* LiCa3In [Cmcm]: r2SCAN formation energy per atom -0.29 eV per atom
* AgSnTe$_2$ [P4/mmm, No. 123]: r2SCAN modulus of rigidity 22 GPa, tensile modulus 58 GPa
* ilmenite-type ZnGeO3 [R-3]: r2SCAN ρ 6.24 g cm⁻³, energy above the convex hull of competing phases 16 meV/atom, atomization energy per atom 4.50 eV per atom
* TiMoAs2 [Pmc21]: r2SCAN ratio of the second-largest to the largest principal plasma energy 0.85, flat-surface solar absorptance 48 %, light transmittance τ$_v$ of a layer of thickness 200 nm under daylight illumination 0.00 %, quasi-static Q$_{LSPR}$ (−ε$_1$/ε$_2$) at 555 nm 0.00, spectral reflectance at 555 nm 50 %, absolute reflectance anisotropy between polarizations at 555 nm 6 points
* Li$_3$Sn$_4$Se$_8$ [C2/m, No. 12], (010) surface plane: r2SCAN+rVV10 E$_{surf}$ 0.38 J m⁻²
* Ba$_5$Sb$_2$O$_2$ [P4/mmm, No. 123]: r2SCAN+rVV10 ε(0) 29.1
* alpha-Bi$_2$O$_2$(SeO$_3$): an optimally tuned hybrid with spin-orbit coupling calculated bandgap energy 4.04 eV
* BiSc$_3$Te$_2$ [Cmcm, No. 63]: r2SCAN+rVV10 net magnetization 0.00 Bohr magnetons per atom
* Ca$_3$Pd$_2$Ga$_2$ [Pbcm, No. 57]: PBEsol net magnetization 0.00 Bohr magnetons per atom
* PbTe$_3$ [P2$_1$/m, No. 11]: AMSET (on r2SCAN's bands) μ$_e$ in the photodiode 280.0 cm²/(V s), mobility μ$_p$ of holes in the photodiode material 409.1 cm²/(V s)
* Nd(HCO$_2$)(SO$_4$)·H$_2$O [P4$_1$, No. 76], (110) surface plane: r2SCAN+rVV10 E$_{surf}$ 0.60 J m⁻²
* Ti$_5$ON$_4$ [Immm, No. 71]: anisotropic Eliashberg theory in r2SCAN anisotropic Eliashberg T$_c$ (r2SCAN, with any spin-orbit correction) 24.1 K
* CaMgZnP$_2$ [P3m1, No. 156], (11-20) surface plane: r2SCAN+rVV10 E$_{surf}$ 1.07 J m⁻²
* tungstic oxide (WO$_3$) [P2$_1$/c, No. 14]: r2SCANh calculated E$_g$ (direct) 3.07 eV, calculated band gap with SOC 3.02 eV, ρ 7.28 g cm⁻³ [lab value: WO3 (monoclinic, P21/c): band gap = 2.8 eV; WO3 (phase not stated): band gap = 2.7 eV (indirect, approximate); WO3 (triclinic, P-1): density = 7.16 g/cm³]
* Hf$_3$GeC$_2$ [P6$_3$/mmc, No. 194]: r2SCAN bulk modulus 185 GPa
* CuZn$_2$InSe$_4$ [I-42m, No. 121]: r2SCAN r2SCAN BTE lattice thermal conductivity along c at 300 K 8.28 W/(m·K)
* Tb$_2$RhAl$_3$ [R-3m, No. 166], (12-32) surface plane: r2SCAN WF 3.54 eV
* Sc$_5$S$_6$ [C2/m, No. 12]: PBEsol mean atomic volume 18.3 Å³/atom
* Mg$_2$CdO$_3$ [Immm, No. 71], (001) surface plane: r2SCAN+rVV10 E$_{surf}$ 1.00 J m⁻²
* Ge$_2$TeS$_2$ [Cc, No. 9]: r2SCAN+rVV10 bulk modulus 7 GPa
* rhombohedral silver antimony ditelluride: r2SCAN+rVV10 net magnetization 0.00 Bohr magnetons per atom
* Be$_2$PN$_3$ [Cmc2$_1$, No. 36]: G0W0 from r2SCAN calculated direct bandgap E$_g$,dir (G0W0 with SOC) 7.33 eV, calculated E$_g$,dir − E$_g$ (G0W0+SOC) 0.14 eV
* Ag$_2$Ga$_2$Te$_3$S [C2, No. 5]: AMSET without the carriers' screening of phonons (r2SCAN's bands fitted to HSE06's, with spin-orbit coupling) thermoelectric power from AMSET for 10¹⁹ electrons/cm³ at 600 K -150 μV K⁻¹, electron POP scattering rate at 600 K (undoped crystal) 40.8 per ps, POP share of the total electron scattering rate at 600 K (pure crystal) 92 %, electrical conductivity σ calculated with AMSET for 10¹⁹ cm⁻³ electron doping at 600 K 274 S/cm
* FeGa$_4$ [Im-3m, No. 229]: r2SCAN modulus of rigidity 55 GPa, tensile modulus 138 GPa
* wurtsalt ZnZrN$_2$ [P3m1, No. 156]: DD-r2SCANH with spin-orbit coupling difference between the lowest direct and fundamental band gaps (E$_{dir}$ − E$_g$) in DD-r2SCANH 0.70 eV
* MnSi$_2$O$_6$ [P4$_2$/mnm, No. 136]: r2SCAN+U mean atomic volume 8.3 Å³/atom
* Cd$_4$Ta$_2$O$_9$ [P-3c1, No. 165], (10-12) surface plane: r2SCAN E$_{surf}$ 0.98 J m⁻²
* NpRh8 [I4/mmm]: r2SCAN net magnetization 0.00 Bohr magnetons per atom
* Ho$_2$CCl$_2$ [P-3m1, No. 164]: rev-vdW-DF2 (remark: 4f moments left out) net magnetization 0.00 Bohr magnetons per atom
* MgZnS$_2$ [P-4m2, No. 115]: r2SCAN+rVV10, for one domain at 0 K magnitude of the longitudinal piezoelectric coefficient d$_{33}$ along c 0.0 pC/N
* BeGeSbP [Cc, No. 9]: r2SCAN bulk modulus 72 GPa
* Ca$_5$Au$_2$ [C2/c, No. 15], (312) surface plane: r2SCAN+rVV10 WF 2.92 eV